* a free-standing (101) film of 6 cation layers cut from tetragonal (P42/nmc) ZrO2, indexed on a 3.6 × 3.6 × 5.2 Å cell, with 2 H2O taken up on each face, doped with 1 Ge for Zr per 45 Å² cell, dopants in the outermost cation layer: r2SCAN on r2SCAN+rVV10 geometries (remark: not checked against measurements) E_sol (from rutile GeO2, releasing m-ZrO2) -0.087 eV per Ge